Simulation summary

ordered Mg0.5Cd0.5ZnGeO4 [Imm2] by r2SCAN meta-GGA (remark: doubtful: it includes the strain energy of another functional's geometry) => energy of mixing from CdZnGeO4 and MgZnGeO4 in the Imma structure 14.42 meV/atom